Simulation summary

1. Pd3AgSe6 [R3], neutral silver-on-palladium antisite (site 1 of 3), supercell size: 40 atoms: r2SCAN-L (remark: doubtful) density of states within about 0.4 eV of the Fermi energy 0.487 states/eV per atom
2. Ti2FeIr2PdAl2 [P-4m2]: DFT-r2SCAN density of states within about 0.4 eV of the Fermi energy 0.440 states/eV per atom, spin polarization P close to the Fermi level 23.23 %, largest local spin magnetic moment μ_spin 1.629 Bohr magnetons
3. Ti5VC3 [Cmmm], substitutional tungsten impurity at the vanadium site, 1 in every 4 substituted: r2SCAN+SOC density of states within about 0.4 eV of the Fermi energy 0.580 states/eV per atom
4. LaIr2GeP [P4/nmm]: optPBE-vdW density of states within about 0.4 eV of the Fermi energy 0.561 states/eV per atom
5. Ti3VMn4 [P4/mmm], neutral manganese-on-vanadium antisite, supercell size: 32 atoms: DFT-r2SCAN (remark: doubtful: the average over energy may be far from the value at the Fermi level itself, and can even change the other way) density of states within about 0.4 eV of the Fermi energy 0.925 states/eV per atom
6. dihafnium silicide (Hf2Si) [I4/mcm], substitutional sodium impurity at the silicon site, 1 in every 8 substituted: DFT-HSE06 density of states within about 0.4 eV of the Fermi energy 0.361 states/eV per atom
7. YRh6Si4 [P-6m2], neutral rhodium vacancy (4-fold site), supercell size: 33 atoms: r2SCAN+SOC density of states within about 0.4 eV of the Fermi energy 0.352 states/eV per atom
8. Ge2Si5C [P3m1]: vdW-DF-cx density of states within about 0.4 eV of the Fermi energy 0.092 states/eV per atom
9. ZrNbSn2S8 [Pm]: HSE06+D3(BJ) density of states within about 0.4 eV of the Fermi energy 0.183 states/eV per atom
10. Nb3MoN4 [P-6m2], substitutional carbon impurity at the nitrogen site (next to 6 Nb), 6.25% C doping: DFT-PBEsol density of states within about 0.4 eV of the Fermi energy 0.337 states/eV per atom
11. paramelaconite (Cu4O3), substitutional cadmium impurity at the copper site (4-fold site), 1 in every 16 substituted: AM05 density of states within about 0.4 eV of the Fermi energy 0.448 states/eV per atom, spin polarization P close to the Fermi level 0.89 %, total spin moment per cell 0.665 Bohr magnetons, largest local spin magnetic moment μ_spin 0.153 Bohr magnetons
12. Ir2Co2PtAl5 [P-1], substitutional lead impurity at the aluminum site (next to 6 Al, 3 Co, 4 Ir and 1 Pt), 1 in every 15 substituted: r2SCAN+SOC density of states within about 0.4 eV of the Fermi energy 0.332 states/eV per atom
13. MgFeCr4O8 [Imm2]: DFT-r2SCAN density of states within about 0.4 eV of the Fermi energy 0.069 states/eV per atom, spin polarization P close to the Fermi level -99.29 %, largest local spin magnetic moment μ_spin 3.365 Bohr magnetons
14. CaLaN4 [C2]: TM density of states within about 0.4 eV of the Fermi energy 0.459 states/eV per atom
15. Ba3FeN3 [P63/m], Cl substituting for N, 1 in 12: DFT-HSE06 density of states within about 0.4 eV of the Fermi energy 0.101 states/eV per atom, total spin moment per cell 0.000 Bohr magnetons, largest local spin magnetic moment μ_spin 2.852 Bohr magnetons
16. Pd4Ag5Sn3 [P3m1], As substituting for Sn (next to 6 Ag and 6 Sn), 1 in 12: DFT-PBEsol density of states within about 0.4 eV of the Fermi energy 0.359 states/eV per atom